crystal  system  functional  remark  Fermi contact term a_iso for ⁶⁷Zn [MHz]  zinc-67 principal hyperfine parameter A of smallest magnitude [MHz]  principal value of A(⁶⁷Zn) with the second-largest magnitude [MHz]  zinc-67 principal hyperfine parameter A of largest magnitude [MHz]
amorphous In-Zn oxide (In:Zn = 1:5)  Zn atom (neighbours O at 1.97, 2.02, 2.03 and 2.10 Å; H at 1.67 Å; nearest metal Zn at 2.73 Å; 1.67 Å from the defect) at interstitial H (charge 0; as H on metal; nearest metals Zn at 1.7 Å, Zn at 1.7 Å, Zn at 2.5 Å, Zn at 2.9 Å and Zn at 3.0 Å)  LAK on r2SCAN geometries  a learned potential made the glass; the structure isn't a minimum in HSE06; the isotropic part lacks core polarization; this form is never the stable one in HSE06  -34.3  -20.4  -28.8  -53.6
a-InGaZnO (In:Ga:Zn = 5:1:3)  Zn atom (neighbours O at 1.96, 1.96 and 2.01 Å; nearest metal Zn at 2.65 Å; 1.84 Å from the defect) with the most spin in its sphere at an O vacancy (charge +1; the missing O was bonded to 3 In and 1 Zn; nearest metals Zn at 1.8 Å, In at 2.1 Å, In at 2.2 Å, In at 2.8 Å and Zn at 3.0 Å)  LAK on r2SCAN geometries  not checked against measurements; a learned potential made the glass; it may ionize in a larger cell; the isotropic part lacks core polarization; this form is never the stable one in HSE06  258  249  251  275
a-InGaZnO (In:Ga:Zn = 4:2:3)  Zn atom (neighbours O at 1.92, 1.97, 2.10 and 2.38 Å; H at 1.78 Å; nearest metal Zn at 2.72 Å; 1.78 Å from the defect) at interstitial H (charge 0; as H on metal; nearest metals Zn at 1.8 Å, Ga at 2.6 Å, Zn at 2.8 Å, In at 2.8 Å and In at 3.1 Å)  LAK on r2SCAN geometries  a learned potential made the glass; the structure isn't a minimum in HSE06; the isotropic part lacks core polarization; this form is never the stable one in HSE06  10.9  -1.9  8.0  26.6
amorphous In-Zn oxide (In:Zn = 1:3)  Zn atom (neighbours O at 1.89, 1.93, 1.95 and 1.95 Å; nearest metal Zn at 2.73 Å; 4.03 Å from the defect) at interstitial H (charge 0; as H on metal; nearest metals Zn at 1.7 Å, Zn at 2.0 Å, Zn at 2.2 Å, Zn at 2.7 Å and Zn at 2.8 Å)  HSE06 on r2SCAN geometries  a learned potential made the glass; the structure isn't a minimum in HSE06; the isotropic part lacks core polarization; this form is never the stable one in HSE06  3.2  1.7  2.3  5.6
amorphous InGaZnO4 (cooled at 3 K/ps)  Zn atom (neighbours O at 1.95, 1.95, 1.96 and 2.00 Å; nearest metal In at 3.00 Å; 4.76 Å from the defect) at an O vacancy (charge +1; the missing O was bonded to 2 Ga and 1 Zn; nearest metals Ga at 1.8 Å, Zn at 2.0 Å, Ga at 2.6 Å, Ga at 3.0 Å and Zn at 3.5 Å)  r2SCAN meta-GGA  not checked against measurements; a learned potential made the glass; the isotropic part lacks core polarization; this form is never the stable one in HSE06  12.5  11.4  11.9  14.4
a-GaZnO (Ga:Zn = 1:5)  Zn atom (neighbours O at 1.93, 1.95 and 1.96 Å; nearest metal Ga at 2.67 Å; 4.94 Å from the defect) at an O vacancy holding one H (charge 0; as H on metal; the missing O was bonded to 1 Ga and 2 Zn; nearest metals Zn at 1.8 Å, Zn at 2.1 Å, Zn at 2.7 Å, Zn at 2.8 Å and Ga at 2.8 Å)  r2SCAN meta-GGA  not checked against measurements; a learned potential made the glass; the structure isn't a minimum in HSE06; the isotropic part lacks core polarization; this form is never the stable one in HSE06  216  205  206  236
amorphous In-Ga-Zn oxide (In:Ga:Zn = 2:1:2)  Zn atom (neighbours O at 1.91, 1.95, 2.03 and 2.03 Å; H at 1.78 Å; nearest metal In at 2.91 Å; 1.78 Å from the defect) at an O vacancy holding two H (charge +1; as two H on metals; the missing O was bonded to 3 In and 1 Zn; nearest metals In at 2.0 Å, Zn at 2.1 Å, In at 2.3 Å, In at 2.5 Å and Zn at 3.6 Å)  HSE06 on r2SCAN geometries  a learned potential made the glass; the structure isn't a minimum in HSE06; the isotropic part lacks core polarization; this form is never the stable one in HSE06  -54.6  -37.6  -59.7  -66.6
a-InGaZnO (In:Ga:Zn = 5:1:6)  Zn atom (neighbours O at 1.87, 1.88 and 1.92 Å; nearest metal Zn at 3.03 Å; 2.02 Å from the defect) at an O vacancy (charge +1; the missing O was bonded to 1 In, 1 Ga and 2 Zn; nearest metals Ga at 1.7 Å, Zn at 1.8 Å, Zn at 2.0 Å, In at 2.6 Å and Zn at 3.3 Å)  r2SCAN meta-GGA  not checked against measurements; a learned potential made the glass; the isotropic part lacks core polarization; this form is never the stable one in HSE06  10.7  6.4  7.6  18.2
amorphous Ga-Zn oxide (Ga:Zn = 5:1)  Zn atom (neighbours O at 1.91, 1.91, 1.95 and 2.48 Å; nearest metal Ga at 3.02 Å; 4.51 Å from the defect) at an O vacancy (charge +1; the missing O was bonded to 3 Ga; nearest metals Ga at 1.7 Å, Ga at 1.8 Å, Ga at 2.3 Å, Ga at 3.4 Å and Ga at 3.4 Å)  r2SCAN meta-GGA  not checked against measurements; a learned potential made the glass; the isotropic part lacks core polarization; this form is never the stable one in HSE06  12.0  10.7  11.9  13.4
a-InZnO (In:Zn = 1:2)  Zn atom (neighbours O at 1.90, 1.92 and 1.95 Å; H at 1.78 Å; nearest metal Zn at 2.76 Å; 1.78 Å from the defect) at interstitial H (charge 0; as H on metal; nearest metals Zn at 1.7 Å, Zn at 1.8 Å, In at 2.8 Å, Zn at 2.9 Å and Zn at 3.3 Å)  HSE06 on r2SCAN geometries  a learned potential made the glass; the structure isn't a minimum in HSE06; the isotropic part lacks core polarization; this form is never the stable one in HSE06  -33.7  -21.4  -35.3  -44.6
a-InGaZnO (In:Ga:Zn = 1:1:2)  Zn atom (neighbours O at 1.99, 2.08, 2.13 and 2.23 Å; H at 1.74 Å; nearest metal In at 3.02 Å; 1.74 Å from the defect) at an O vacancy holding one H (charge 0; as H on metal; the missing O was bonded to 1 In and 3 Zn; nearest metals Zn at 1.7 Å, In at 1.9 Å, Zn at 2.1 Å, Zn at 2.6 Å and Zn at 3.5 Å)  LAK on r2SCAN geometries  not checked against measurements; a learned potential made the glass; it may ionize in a larger cell; the isotropic part lacks core polarization; this form is never the stable one in HSE06  69.3  66.2  66.8  74.9
a-InGaZnO (In:Ga:Zn = 1:2:1)  Zn atom (neighbours O at 1.92, 2.02, 2.05 and 2.43 Å; H at 1.70 Å; nearest metal Ga at 3.13 Å; 1.7 Å from the defect) at interstitial H (charge 0; as H on metal; nearest metals Zn at 1.7 Å, Ga at 2.5 Å, Ga at 2.8 Å, Ga at 2.9 Å and In at 2.9 Å)  HSE06 on r2SCAN geometries  a learned potential made the glass; the isotropic part lacks core polarization; this form is never the stable one in HSE06  34.7  22.4  22.7  59.1